Computed values

When Co<sub>2</sub>Cu (space group P-3m1) is calculated with r2SCAN, the net magnetic moment μ is 1.19 Bohr magnetons per atom. We ran r²SCAN+rVV10 shifted to the HSE06 gap on C6H6Li2O6 (space group C2/m) and found that its index of refraction for b-polarized light (589 nm) is 2.05, its refractive index n for 589 nm light polarised at 28° to the c axis is 2.10 and its refractive index at 589 nm for light polarized at 54° to a is 2.26. We ran r2SCAN on Sc<sub>6</sub>AlSn (space group P4/mmm) and found that its closest Sc–Al contact distance is 3.14 angstrom, its shortest Sc–Sc distance is 3.14 angstrom and its closest Sc–Sn contact distance is 3.17 angstrom. When Er<sub>4</sub>I<sub>5</sub> (space group C2/m) is calculated with r²SCAN+rVV10 (remark: 4f levels left out), the bandgap calculated with spin–orbit coupling (SOC) is 0.00 eV. We ran r2SCAN on RuCuAl<sub>2</sub> (space group P4/mmm) and found that its absorptive part of the interband relative permittivity at 0.5 eV is 22, its absorptive part of the interband relative permittivity at 0.75 eV is 23, its absorptive part of the interband relative permittivity at 1 eV is 12, its absorptive part of the interband relative permittivity at 1.25 eV is 12, its absorptive part of the interband relative permittivity at 1.5 eV is 14 and its absorptive part of the interband relative permittivity at 2 eV is 18. We ran r2SCAN on Rb<sub>2</sub>KAgF<sub>5</sub> (space group C2/m) and found that its mean atomic volume is 19.3 Å^3/atom. We ran r2SCAN on LaNiRhGa<sub>2</sub> (space group P4/nmm) and found that its absorptive part of the interband relative permittivity at 0.5 eV is 72, its absorptive part of the interband relative permittivity at 0.75 eV is 54, its absorptive part of the interband relative permittivity at 1 eV is 42, its absorptive part of the interband relative permittivity at 1.25 eV is 30, its absorptive part of the interband relative permittivity at 1.5 eV is 24 and its absorptive part of the interband relative permittivity at 2 eV is 21. As measured, RbO2 (I4/mmm) has a density of 3.05 g/cm³. When RbO<sub>2</sub> (space group Immm) is calculated with r2SCAN, the convex hull distance ΔE<sub>hull</sub> is 0.0 meV/atom, the E<sub>coh</sub> per atom is 3.08 eV atom⁻¹ and the theoretical density is 3.31 g/cm3. When MgPd<sub>4</sub>Sn (space group C2/m) is calculated with r2SCAN, the closest Mg–Pd contact distance is 2.74 angstrom and the closest Pd–Sn contact distance is 2.76 angstrom. When Li3MnO4 (space group Pmn21) is calculated with r²SCAN+U, the electron effective mass along [001] is 1.8 m_0, the electron mass parallel to the a-axis is 4.0 m_0 and the effective mass of electrons along the crystallographic b axis is 18 m_0. When La6ScSe8 (space group Fm-3m) is calculated with r²SCAN+rVV10, the volume-specific absorption cross-section σ<sub>abs</sub>/V of a small sphere in H₂O (400–700 nm) is 11 μm²/μm³ and the volume-specific absorption cross-section σ<sub>abs</sub>/V of a small sphere in H₂O (700–1350 nm) is 28 μm²/μm³. When Y2Mg2Cu (space group Ibam) is calculated with r2SCAN, the R(450 nm) is 60 %, the R(550 nm) is 64 %, the R(633 nm) is 64 % and the R(650 nm) is 64 %. When Ga<sub>2</sub>PaBr<sub>6</sub> (space group R-3) is calculated with r²SCAN+rVV10, the closest Pa–Br contact distance is 2.80 angstrom and the closest Ga–Br contact distance is 3.14 angstrom. We ran r²SCAN+rVV10 on BaSr<sub>2</sub>F (space group Fd-3m) and found that its barium 5p occupation number per atom is 6.0, its DOS-weighted average of E − E<sub>F</sub> over occupied Ba 5p states is -14.65 eV, its fluorine 2p occupation number per atom is 5.8 and its DOS-weighted average of E − E<sub>F</sub> over occupied F 2p states is -8.01 eV. We ran r²SCAN+rVV10 on Y<sub>6</sub>Bi<sub>3</sub>As<sub>2</sub>Te (space group C2/m) and found that its DOS(E<sub>F</sub>) (with SOC) is 0.22 per eV per atom. When Sc<sub>2</sub>Ni<sub>2</sub>Cu (space group C2/c) is calculated with r2SCAN, the scandium 3d occupation number per atom is 1.9, the DOS-weighted average of E − E<sub>F</sub> over occupied Sc 3d states is -2.20 eV, the nickel 3d occupation number per atom is 8.9, the DOS-weighted average of E − E<sub>F</sub> over occupied Ni 3d states is -2.10 eV, the copper 3d occupation number per atom is 9.7 and the DOS-weighted average of E − E<sub>F</sub> over occupied Cu 3d states is -3.31 eV. We ran r²SCAN+U on Li<sub>2</sub>TlMnCl<sub>8</sub> (space group P-1) and found that its ⟨q<sub>Bader</sub>⟩(Li) is 0.92 e, its ⟨q<sub>Bader</sub>⟩(Tl) is 1.41 e, its ⟨q<sub>Bader</sub>⟩(Mn) is 1.62 e and its ⟨q<sub>Bader</sub>⟩(Cl) is -0.61 e. When NaSr<sub>3</sub>TaO<sub>6</sub> (space group R-3c) is calculated with r2SCAN, the m<sub>e</sub>* (∥ ab) is 1.4 m_0 and the electron effective mass along [001] is 0.90 m_0. We ran r2SCAN on YMgPd4Zn2 (space group R-3m) and found that its orbital-resolved DOS at E<sub>F</sub> for Y 4d (eV⁻¹ per Y atom) is 0.66, its orbital-resolved DOS at E<sub>F</sub> for Pd 4d (eV⁻¹ per Pd atom) is 0.19 and its orbital-resolved DOS at E<sub>F</sub> for Zn 3d (eV⁻¹ per Zn atom) is 0.007. We ran r2SCAN on LaNi2Zn5 (space group Immm) and found that its (ρλ)_max (worst transport axis) is 15.8 ×10⁻¹⁶ Ω m². When BaAsSe<sub>3</sub> (space group P2<sub>1</sub>/c) is calculated with r²SCAN+rVV10, the heat of formation is -1.09 eV atom⁻¹. We ran r²SCAN+rVV10 on C<sub>8</sub>H<sub>9</sub>F<sub>8</sub>N<sub>4</sub>NiSb (space group P4/nmm) and found that its closest C–H contact distance is 1.08 angstrom, its closest H–F contact distance is 1.13 angstrom, its closest C–N contact distance is 1.34 angstrom, its closest Sb–F contact distance is 1.88 angstrom and its closest Ni–F contact distance is 2.06 angstrom. When Sc<sub>3</sub>VO<sub>6</sub> (space group R-3) is calculated with HSE06, the size of the largest magnetic moment inside any vanadium atomic sphere is 1.56 μB. We ran r2SCAN on UMoB<sub>4</sub> (space group Cmmm) and found that its shortest B–B distance is 1.74 angstrom, its closest Mo–B contact distance is 2.35 angstrom and its closest U–B contact distance is 2.68 angstrom.